Simulation summary

compound, space group, case, theory, remark, result
bare Mo(110) substrate, -, "ordered monolayer of the alcohol C10H5F17O (R-OH → RO* + ½ H2, R = 1H,1H,2H,2H-perfluorodecyl)", rev-vdW-DF2, "not checked against measurements; a small difference, which magnifies errors", differential reaction energy per molecule from 2.38 to 2.86 molecules/nm² (negative = favorable) -2.6 eV; differential reaction energy per molecule from 2.86 to 3.58 molecules/nm² (negative = favorable) -2.2 eV
"In-Ga-Zn oxide (amorphous, 5:1:6 metal atomic ratio)", -, "H atom (of a hydroxyl; nearest O at 1.008 and 1.58 Å; its O has Zn at 1.96 Å (which has 4 O), Zn at 1.99 Å (4 O), In at 2.18 Å (4 O)) at interstitial H (charge +1; as a hydroxyl; nearest metals Zn at 2.4 Å, Zn at 2.4 Å, In at 2.6 Å, Ga at 2.7 Å and In at 2.9 Å)", LAK on r2SCAN geometries, "such values missed their lab check, which had only other elements; a learned potential made the glass", ²H C_Q 0.169 MHz; quadrupole asymmetry parameter η 0.04
Hf, P63/mmc, Ir migration by the interstitial mechanism, r²SCAN, -, Ir magnetic moment in the lowest-energy configuration 0 Bohr magnetons; ΔV_rel (ground state) 24.1 Å^3; minimum Ir-Hf distance in the ground state 2.49 Å
elementary step cyclo[CCHCH(O)CHCH]* → cyclo[CCCHCH(O)CH]* + H* on the Rh(100) surface, -, -, optB88-vdW//rev-vdW-DF2, the same calculation in rev-vdW-DF2 missed its lab check, forward activation barrier from the adsorbed reactant 0.64 eV
amorphous In-Zn oxide (In:Zn = 2:1), -, "O atom (bonded to 4 In; 3.53 Å from the defect) at an O vacancy (charge +2; the missing O was bonded to 3 In; nearest metals In at 2.0 Å, In at 2.0 Å, In at 2.2 Å, In at 3.4 Å and In at 3.4 Å)", r²SCAN, "such values missed their lab check; a learned potential made the glass; the sign means little, as η is near 1", ¹⁷O quadrupolar coupling constant C_Q 1.88 MHz; quadrupole asymmetry parameter η 0.99
Br-covered Si(001)-2×1, -, "neutral N atom on Si's site, 2.36 nm² supercell", rev-vdW-DF2//r2SCAN+rVV10, r2SCAN+rVV10 missed its lab check; includes a rearrangement of the surface, "E_seg, 9th → 3rd layer, between dimer rows (negative if favorable) 0.17 eV; E_seg(9→3), site below a dimer row, negative = favourable -0.39 eV; energy of the atom in the fourth layer between the dimer rows relative to the ninth layer 0.17 eV; energy change on moving the atom from the ninth to the fourth layer, beneath a dimer row -0.28 eV; ΔE(9→6), negative when favorable 0.00 eV"
"hydroxylated α-cristobalite SiO2(101) (single silanols, 4.9 OH/nm²)", -, "band of the O-H stretch of weakly hydrogen-bonded OH bonded to Si (the lower in wavenumber of 2 such; 2 modes per cell) at the reacting site before the step O-H* + SiMe3(OMe) → O-SiMe2(OMe)* + CH4, 1.6 nm² surface cell", rev-vdW-DF2, -, average bond length for the stretching mode 0.981 Å
amorphous Al2O3 on amorphous In3GaZn2O8, -, In atom (bonded to 4 O at 2.04 to 2.32 Å and 1 Zn at 2.95 Å; 2.0 Å from the defect's centre; 7.0 Å into the amorphous In3GaZn2O8 from the interface) at an O vacancy (charge 0; 5.2 Å into the amorphous In3GaZn2O8 from the interface) in a stack, PBEsol ΔSCF on HSE06 geometries, atoms' shifts narrowly missed their lab check; one small model of the interface, "In 3d binding energy shift with respect to the same atom without the defect -0.15 eV; initial-state contribution to the In 3d core-level shift relative to the same atom without the defect 0.30 eV; In 3d chemical shift due to final-state effects, relative to the same atom in the defect-free system -0.45 eV"
splitting of surface-bound Mo(NH)(PF3) into surface-bound MoN(PF3) and one hydrogen adatom on the (001) face of beta-Mo2N terminated by molybdenum and nitrogen, -, -, rev-vdW-DF2, -, net charge on the adsorbate at the saddle point (Bader partitioning) -1.24 e; ΔZPE‡ (forward) -0.19 eV
non-crystalline In2O3, -, "H atom (neighbours In at 1.85 Å (which has 5 O), In at 2.02 Å (5 O); nearest O at 2.54 and 2.71 Å) at an O vacancy holding one H (charge -1; as H on metal; the missing O was bonded to 4 In; nearest metals In at 1.9 Å, In at 2.2 Å, In at 2.4 Å, In at 2.4 Å and In at 3.4 Å)", LAK on r2SCAN geometries, "such values missed their lab check, which had only other elements; a learned potential made the glass; it may ionize in a larger cell; metals trap two of the electrons, and in HSE06 such forms are almost never as stable as charge +1; includes a lasting rearrangement of the glass; the sign means little, as η is near 1", ²H C_Q 0.036 MHz; quadrupole asymmetry parameter η 0.98
(CH3)3CNH2(ads) → CH3C(CH2)(CH3)NH2(ads) + H(ads) on Me-amd-precovered (2.5 nm⁻²) Ir(111), -, "1.61 nm² cell, Me-amd: N,N'-dimethylacetamidinate", rev-vdW-DF2, this method missed its lab check on clean surfaces' barriers; the clean surface's cell may differ in width, "transition-state energy relative to that on the clean surface, both referenced to the gas phase 0.71 eV"
bare Al(111) substrate, -, "ordered monolayer of the thiol C12H10S (R-SH → RS* + ½ H2, R = biphenyl-4-yl), 4.15 molecules/nm², 2 per cell", rev-vdW-DF2, this kind of calculation missed its lab check; such changes were mostly too negative; a thicker slab binds a little more weakly, coating-induced work function change -0.70 eV
dissociation of adsorbed CCHNH2 into adsorbed CCHNH and H on the Co/Si-terminated CoSi2(110) surface, -, -, harmonic transition-state theory on r2SCAN+rVV10//rev-vdW-DF2, the same calculation in rev-vdW-DF2 missed its lab check on barriers, "log10(k_f/s⁻¹) at 200 °C 3.1; log10(k_f/s⁻¹) at 300 °C 4.6; log10(k_f/s⁻¹) at 400 °C 5.6; 300 °C reverse rate constant per site at unit coverages, log10(k/s⁻¹) 0.6"
clean (110) surface of tungsten, -, "one impact of a neutral 25 eV Kr atom, at normal incidence, aiming point 0.1 Å from the highest W atom, line of incidence 0.10 Å from surface W and 1.48 Å from W at a depth of 2.1 Å, substrate at 0 K, when the force on the projectile peaks", r2SCAN+rVV10 on r2SCAN geometries, "not checked against measurements; one trajectory, not a mean", potential energy referenced to the undisturbed surface and a distant projectile 18.36 eV
o-HfO2, Pca21, "H–Si complex (H_i–Si_Hf), charge 0, spin 1/2, about C1 symmetry, nucleus: Si with 3 O at 1.64 to 1.66 Å and 1 H at 1.88 Å, part of the defect and with the most spin", r2SCAN on HSE06 geometries, this charge is never the stable one; the electron may be partly the host's own; the isotropic part lacks core polarization, ²⁹Si Fermi contact term -1114 MHz; ²⁹Si dipolar hyperfine coupling T (A∥ = a_iso + 2T) -55.7 MHz
Zn2SnO4 (zinc tin oxide), P4122, W interstitial defect, G0W0@r2SCAN + r2SCAN relaxation energies, "a lower state may be missing; the guest may have taken a host atom's site; spin-orbit coupling matters here, and is left out; less sure for a partly filled d or f shell; an unsure finite-size correction; the host's gap may be too narrow; not converged with the cell's size; not checked against measurements", (+6/+5) level relative to the valence band maximum 1.06 eV
amorphous In-Zn oxide (In:Zn = 5:1), -, "O atom (neighbours In at 2.15 Å (which has 5 O), In at 2.19 Å (5 O), In at 2.23 Å (5 O), In at 2.62 Å (5 O); 1.94 Å from the defect) at an O vacancy (charge 0; the missing O was bonded to 4 In; nearest metals In at 2.0 Å, In at 2.1 Å, In at 2.3 Å, In at 2.4 Å and In at 3.5 Å), 1 eV broadening, energy scale calibrated to ZnO's measured peak", r2SCAN with a full core hole, not checked against measurements; a learned potential made the glass; it may ionize in a larger cell, peak absorption cross section at the oxygen K edge (1st peak out of 2) 1.18 Mb; O K-edge XAS peak cross-section (peak 2 of 2) 0.57 Mb
zinc-blende GaP, F-43m, "Zr on Ga's site, charge -1, spin 1, about Td symmetry, nucleus: P with 4 Ga at 2.35 to 2.36 Å, 9.74 Å from the atom with the most spin, mean of 12 alike", HSE, the isotropic part lacks core polarization, smallest-magnitude principal value of the ³¹P hyperfine tensor 2.09 MHz; intermediate-magnitude principal value of the ³¹P hyperfine tensor 2.12 MHz; strongest principal phosphorus-31 hyperfine coupling 2.48 MHz
O at an interstitial site near the interface between (001)-oriented bixbyite In2O3 and an amorphous Al2O3 overlayer, -, "0.0 Å into the amorphous Al2O3 from interface 2, bonded to 2 Al + 1 O at charge +2, bonded to 4 In at charge -2, Fermi level at the VBM of bixbyite In2O3, against O2 molecules", r²SCAN, one site in one model; its depth differs with its charge; not checked against measurements, defect formation energy in charge state -1 3.34 eV
O-doped 3C-SiC (F-43m) with 3.12% of the C sites substituted (1.5×10²¹ cm⁻³), -, "neutral dopants in a periodic supercell, lattice constants fixed at the undoped r2SCAN values, 3m site symmetry, without SOC", LAK on r2SCAN geometries, "not checked against measurements; another form is close in energy, and other methods may prefer it", height of the Fermi level above the conduction band bottom in the undoped crystal with the same free-electron density and a uniform neutralising background 0.952 eV
"the aqueous conversion of [GeCl2(H2O)] (trigonal pyramidal, singlet) to [GeCl2(H2O)2] (seesaw, singlet)", -, balanced by liquid water, PBE0-D3(BJ)/SMD//B3LYP-D4 with no outer waters, not checked against measurements, standard Gibbs free energy change at 25 °C 14.3 kJ mol⁻¹
Ag on the Ni site at the Σ3 (111)[1-10] symmetric tilt grain boundary of CsCl-type NiAl, -, solute coverage 3.52 atoms/nm², r2SCAN + Landauer transport, this method missed its lab check on pure metals' clean boundaries; may not be converged, change in specific resistance relative to the clean grain boundary 0.144 fΩ m²; AR 0.844 fΩ m²; mean probability of electron backscattering at the interface 47.7 %; Landauer conductance per unit cross-sectional area 0.5654 ×10¹⁵ S/m²
H-covered AlN(000-1), -, "reaction Zn(C2H5)2(g) + H* → ZnC2H5* + C2H6(g) (exchange with a surface group; the molecule's C atom bonds to the surface group's H atom, and the rest of the molecule stays on the surface) at a surface N atom, H on three top atoms in four, 1.00 nm² cell", HSE06-D3(BJ)//r2SCAN+rVV10, not checked against measurements, "forward barrier from the adsorbed state 1.12 eV; ΔE‡ relative to separated reactants -0.28 eV; reverse activation barrier E_a,r with respect to the adsorbed products 1.16 eV; maximum rise in energy from any state to a later one on the full reaction and desorption profile 1.12 eV"
cubic InP, F-43m, Ce substitutional on In, G0W0@r2SCAN + r2SCAN+rVV10 relaxation energies, less sure for a partly filled d or f shell; a doubtful quasiparticle; not converged with the cell's size; not checked against measurements, (+1/0) level relative to the valence band maximum 0.39 eV
hexagonal La2O3, P-3m1, "Zr on La's site next to a vacancy of O, charge -2, spin 3/2, on the O site with 4 La at a mean 2.39 Å, about C3v symmetry, nucleus: Zr with 3 O at 2.06 Å, part of the defect, 3.42 Å from the atom with the most spin", HSE, not checked against measurements, ⁹¹Zr nuclear quadrupole coupling constant (NQCC) -88.4 MHz; η 0.00
tetragonal (P42/nmc) ZrO2 with Al on 12.5% of the cation sites and compensating vacancies on 3.12% of the O sites, -, "clamped to the polar phase's (111) plane at -2% biaxial strain, in its own lowest orientation, one quasi-random Zr28Al4O62 cell", LDA, "not checked against measurements; the tetragonal cell is distorted, and is tetragonal only on average", "smallest pseudocubic lattice constant 4.992 Å; b_pc (a_pc ≤ b_pc ≤ c_pc) 5.027 Å; max(a_pc, b_pc, c_pc) 5.086 Å"
vacant O site near the boundary between non-crystalline HfO2 and non-crystalline Al2O3, -, "z = 5.0 Å into amorphous Al2O3, with z = 0 at interface 1", r²SCAN, one site in one model; a metastable level in HSE06; the defect moves or rebonds away from this site; includes a wider rearrangement of the stack; an unsure charge correction; a lower structure may be missing; the same calculation in HSE06 missed its lab check, +2/+1 CTL referenced to the VBM of amorphous HfO2 3.83 eV
O-modified Ge(100) (3.1 O atoms/nm² added to the clean p(2×2) buckled-dimer surface), -, "recoil ejection of Ge from the surface, kick along the outward normal to the Ge atom, which has 1 Ge-Ge and 3 Ge-O bonds to the surface and is outermost, 1.28 nm² cell at 0 K", r²SCAN, on a coarse k-mesh that may miss the band edges, calculated initial band gap of the slab (before the kick) 0.77 eV
"Si(100)-(2×1) with two Cl atoms per dimer, one at each end", -, "F atom (in F5Ta; bonded to Ta; F-Ta 1.87 Å; one of 3 alike) of reacted TaF5 (turned into ClF5Ta (with Cl from the slab, on Si)), surface coverage 0.85 nm⁻²", HSE06 ΔSCF on r2SCAN+rVV10 geometries, not checked against measurements; other products may be lower, "core-level F 1s binding-energy shift relative to F bonded to Ta in gaseous TaF5, a mean over 5 such atoms -2.41 eV"
fluorinated m-HfO2(-111) with 18.3 F/nm², -, "reaction Hf(tfac)4* → Hf vacancy + Hf(tfac)4(g) (tfac = trifluoroacetylacetonate) at a top Hf atom (originally bonded to 6 F; already out on the surface, 6.3 Å from its lattice site), rebuilt surface, 1.31 nm² simulation cell", HSE06-D3(BJ)//r2SCAN+rVV10, "not checked against measurements; crowded by its periodic images; includes a rearrangement of the surface; the surface has many rebuilt forms, and lower ones may exist; the surface is metastable, as it has a lower form", energy to desorb the etch product 3.36 eV
glassy Y2Si2O7, -, "one Ne atom, lowest-energy interstitial site of one cell, centre 2.5 Å from the nearest pristine host atom, shortest contact with the host Ne···O 2.59 Å", PBE0-D3(BJ) on r2SCAN+rVV10 geometries, not checked against measurements; a learned potential made the glass, "dissolution energy (referenced to the free gas, negative if favorable) 0.14 eV"
CuAl2 intermetallic, I4/mcm, La substitutional on Cu, optB86b-vdW on r2SCAN geometries, "not checked against measurements; the whole cell distorts, so it may depend on the cell's size", "defect formation energy of dissolved La, chemical potentials fixed by bulk La and bulk Cu 2.70 eV"